When vacancy-mediated Al diffusion in TiSi2 in Cmcm, no. 63 (Si-site substitution plus Si vacancy, a < c < b cell convention, element-rich limits at the elemental phases or spontaneous vacancy onset, ignoring other compounds) is calculated with r2SCAN (remark: this method missed its lab check; diffusion in real samples may be far faster), the activation energy for diffusion including vacancy formation in the titanium-rich limit is 0.92 eV and the activation energy for diffusion including vacancy formation in the silicon-rich limit is 1.63 eV.

We ran PBEsol on r²SCAN geometries on Zr migration by the vacancy mechanism in RuAl in Pm-3m (starting from Zr on Ru's site and a vacancy of Ru, whose lowest pair has Zr moved to Al's site, rich limits set by the pure elements or spontaneous vacancies, ignoring other compounds) (remark: the same calculation in r2SCAN missed its lab check; an upper bound; diffusion in real samples may be far faster) and found that its activation energy for diffusion including vacancy formation in the ruthenium-rich limit is 3.97 eV and its activation energy for diffusion including vacancy formation in the aluminum-rich limit is 2.72 eV.

We ran PBEsol on r²SCAN geometries on vacancy-mediated Ta diffusion in V2N in P-31m, no. 162 (at a V lattice site with a paired V vacancy, rich limits bounded by the pure elements or by spontaneously forming vacancies, no competing compounds included) (remark: the same calculation in r2SCAN missed its lab check; diffusion in real samples may be far faster) and found that its activation energy for diffusion including vacancy formation in the vanadium-rich limit is 5.67 eV and its activation energy for diffusion including vacancy formation in the nitrogen-rich limit is 3.98 eV.

When vacancy-mediated Mn diffusion in Nb4N3 in I4/mmm, no. 139 (Nb-substitutional, in a pair with V_Nb, rich limits at Δμi = 0 or zero vacancy formation energy, whichever is reached first, without other compounds) is calculated with optB86b-vdW on r²SCAN geometries (remark: the same calculation in r2SCAN missed its lab check; diffusion in real samples may be far faster), the activation energy for diffusion including vacancy formation in the niobium-rich limit is 5.15 eV and the activation energy for diffusion including vacancy formation in the nitrogen-rich limit is 3.14 eV.

When vacancy-mediated Pd diffusion in IrO2 in P4_2/mnm, no. 136 (Ir-substitutional, in a pair with V_Ir, rich limits at Δμi = 0 or zero vacancy formation energy, whichever is reached first, without other compounds) is calculated with optB86b-vdW on r²SCAN geometries (remark: the same calculation in r2SCAN missed its lab check; a structure wasn't relaxed in its final electronic state; diffusion in real samples may be far faster), the activation energy for diffusion including vacancy formation in the iridium-rich limit is 7.32 eV and the activation energy for diffusion including vacancy formation in the oxygen-rich limit is 4.48 eV.

When vacancy-mediated Pt diffusion in TiSi in Pnma, no. 62 (Si-site substitution plus Si vacancy, b < c < a cell convention, element-rich limits at the elemental phases or spontaneous vacancy onset, ignoring other compounds) is calculated with r2SCAN (remark: this method missed its lab check; an upper bound; diffusion in real samples may be far faster), the activation energy for diffusion including vacancy formation in the titanium-rich limit is 4.12 eV and the activation energy for diffusion including vacancy formation in the silicon-rich limit is 5.73 eV.

When vacancy-mediated Ga diffusion in Al3Ru2 in I4/mmm, no. 139 (Ru-substitutional, in a pair with V_Ru, rich limits at Δμi = 0 or zero vacancy formation energy, whichever is reached first, without other compounds) is calculated with r2SCAN (remark: this method missed its lab check; an upper bound; diffusion in real samples may be far faster), the activation energy for diffusion including vacancy formation in the ruthenium-rich limit is 5.58 eV and the activation energy for diffusion including vacancy formation in the aluminum-rich limit is 3.66 eV.